Crystal	Space group	System	Theory	Remark	Result
cleavage of the Ge–H bond in the SiGe cluster model Ge(SiH3)F2–H by HF in aqueous solution	-	associative attack at 1 molar etchant, with 3 more water molecules included explicitly	ωB97M-V/SMD//B3LYP-D4	this method missed its lab check; ωB97M-V's barriers for Ge and SiGe are far above those from measured etch rates	Gibbs free energy of activation ΔG‡ at 25 °C for the greatest climb from the reactants or any previously reached minimum 118.9 kJ/mol; log10 of the reaction rate per bond in 1/s from the Eyring equation at 25 °C with 1 M etchant -8.0; log10 k_Eyring (second order, per bond, k in L mol⁻¹ s⁻¹, dilute limit, 25 °C) -8.0
Ta(CH3O)N* on the N-terminated ε-TaN(10-11) surface	-	-	optB88-vdW//rev-vdW-DF2	the same calculation in rev-vdW-DF2 missed its lab check	formation energy referenced to solid Ta and gas-phase CH4, H2O, NH3 and H2 -1.90 eV
a free-standing (101) film of 8 cation layers cut from polar orthorhombic (Pca21) Hf0.5Zr0.5O2	-	polar axis c, Hf and Zr in alternate planes, with 2 H2O taken up on each face per 37 Å² cell	r²SCAN+rVV10	not checked against measurements; it may have no barrier to the lower form; only metastable	avg. cation Bader charge, cation layer no. 1 from positive polar face 2.65 e; avg. cation Bader charge, cation layer no. 2 from positive polar face 2.66 e; avg. cation Bader charge, cation layer no. 3 from positive polar face 2.67 e; avg. cation Bader charge, cation layer no. 4 from positive polar face 2.67 e; avg. cation Bader charge, cation layer no. 5 from positive polar face 2.68 e; avg. cation Bader charge, cation layer no. 6 from positive polar face 2.67 e
wurtzite AlN co-doped with Mg (12.5% of cation sites) and Ti (12.5% of cation sites)	-	zero pressure, one Al36Mg6Ti6N48 SQS	GGA-PBEsol	-	piezoelectrically stiffened longitudinal sound velocity along the c axis 9.35 km/s
Al4Ca	I4/mmm, no. 139	single-crystalline, (111) top surface, in-plane current with I ⟂ [1-10], specularity parameter p = 0 at all surfaces	r²SCAN + a Boltzmann size-effect model	not checked against measurements; its bulk resistivity comes from a calculation that missed its lab check	square-wire resistivity at 295 K and 5 nm linewidth 139 μΩ-cm; square-wire resistivity at 295 K and 10 nm linewidth 91.8 μΩ-cm; square-wire resistivity at 295 K and 20 nm linewidth 68.0 μΩ-cm
an O vacancy near the interface of HfO2/SiO2 on Si(001)	-	0.3 Å into the Si from interface 1, the upper (001) face of Si against SiO2, total charge 0, reaction: Si-Si + H2O → Si-OH + H-Si	RPBE + transition-state theory with a kT/h prefactor	one path at one site in one model; not checked against measurements	lg(k_f/s⁻¹), ZPE-corrected, at 125 °C -24.2; lg(k_f/s⁻¹), ZPE-corrected, at 400 °C -8.8; log10(k_rev/s⁻¹) with zero-point energy correction at 125 °C -4.3; log10(k_rev/s⁻¹) with zero-point energy correction at 400 °C 3.0
clean (110)-oriented NiAl surface	-	surface Ni atom (bonded to 6 Al and 4 Ni, and to Si and I of the adsorbate; 0.1 Å above the adsorbate-free surface's top heavy atom) beside reacted SiI4 (split into Si (on Al and Ni) and 4 × I (on Al and Ni)), 1.08 nm⁻² coverage	r²SCAN on r²SCAN+rVV10 geometries	other products may be lower	ground-state QTAIM charge of Ni -1.29 e; Bader charge on Ni in the core-hole state, including the charge of the hole -0.52 e
δ-ZnCl2(100)	-	reaction Zn* + 2 Cl* + pyridine(g) → Zn vacancy + ZnCl2(py)(g) (py = pyridine) at a top Zn atom (originally bonded to 4 Cl), 1.82 nm² cell	rev-vdW-DF2//r²SCAN+rVV10	not checked against measurements	net reaction energy per atom removed 1.19 eV